Simulation summary

[r2SCAN meta-GGA] a-InGaZnO4 cooled at a rate of 3 × 10¹² K/s, O atom (neighbours Ga at 1.82 Å (which has 4 O), Ga at 1.89 Å (4 O), In at 2.24 Å (6 O); 1.53 Å from the defect) at an O vacancy (charge +2; the missing O was bonded to 2 Ga and 1 Zn; nearest metals Ga at 1.9 Å, Ga at 2.0 Å, Zn at 2.7 Å, Zn at 2.8 Å and Zn at 3.2 Å) (remark: such values missed their lab check; a learned potential made the glass): nuclear quadrupole coupling constant C_Q of ¹⁷O = 3.57 MHz, η (EFG) = 0.37